Compound; Space group; System; Theory; Remark; Result
wurtzite AlN; -; C dopant on an Al site, charge +2, spin 1/2, about Cs symmetry, nucleus: N with 3 Al at 1.88 to 1.90 Å, with the most spin; DD-PBE0 on HSE06 geometries; -; "isotropic part of the nitrogen-14 hyperfine tensor 23.9 MHz; nitrogen-14 anisotropic hyperfine parameter (A∥ − a)/2 37.5 MHz; ¹⁴N NQCC 5.83 MHz; integrated spin magnetization in the atom's Voronoi volume 0.829 electrons"
Si2N2O; No. 36; vacant O site, charge +1, spin 1/2, about Cs symmetry, nucleus: N with 3 Si at 1.70 to 1.75 Å, 1.7 Å from the atom with the most spin, mean of 2 alike; HSE06; this charge is never the stable one; "isotropic part of the nitrogen-14 hyperfine tensor 16.8 MHz; nitrogen-14 anisotropic hyperfine parameter (A∥ − a)/2 2.62 MHz; ¹⁴N NQCC -2.27 MHz; EFG asymmetry parameter η 0.27; integrated spin magnetization in the atom's Voronoi volume 0.051 electrons; s contribution to the site's PAW-sphere spin magnetisation 0.006 electrons"
wurtzite GaN; -; Pt dopant on a Ga site, charge 0, spin 3/2, about C3v symmetry, nucleus: N with 3 Ga at 1.93 to 1.94 Å and 1 Pt at 2.10 Å, 2.1 Å from the atom with the most spin, mean of 4 alike; PBEsol on HSE06 geometries; -; "isotropic part of the nitrogen-14 hyperfine tensor 8.28 MHz; nitrogen-14 anisotropic hyperfine parameter (A∥ − a)/2 2.96 MHz; ¹⁴N NQCC 1.09 MHz; integrated spin magnetization in the atom's Voronoi volume 0.293 electrons"
β-Si3N4; P63/m; O on N's site, charge -2, spin 1/2, on the N site with 3 Si at a mean 1.74 Å, about C1 symmetry, nucleus: N with 3 Si at 1.71 to 1.82 Å, 4.45 Å from the atom with the most spin; r2SCAN on HSE06 geometries; "this charge is never the stable one; in a test radical the isotropic part was over 25% off the all-electron value"; "isotropic part of the nitrogen-14 hyperfine tensor 26.8 MHz; nitrogen-14 anisotropic hyperfine parameter (A∥ − a)/2 2.14 MHz"
c-BN; -; C dopant on a N site, charge 0, spin 1/2, about C3v symmetry, nucleus: N with 4 B at 1.53 to 1.58 Å, 2.62 Å from the atom with the most spin, mean of 3 alike; PBEsol on HSE06 geometries; -; "isotropic part of the nitrogen-14 hyperfine tensor 2.32 MHz; nitrogen-14 anisotropic hyperfine parameter (A∥ − a)/2 2.48 MHz; ¹⁴N NQCC 0.41 MHz; integrated spin magnetization in the atom's Voronoi volume 0.038 electrons"
cubic In2O3; -; N dopant on an O site paired with a F dopant on an O site, charge +1, spin 1/2, about C1 symmetry, nucleus: N with 4 In at 2.11 to 2.54 Å, part of the defect and with the most spin; PBEsol on HSE06 geometries; -; "isotropic part of the nitrogen-14 hyperfine tensor 20.8 MHz; nitrogen-14 anisotropic hyperfine parameter (A∥ − a)/2 32.9 MHz; ¹⁴N NQCC 4.59 MHz; integrated spin magnetization in the atom's Voronoi volume 0.761 electrons"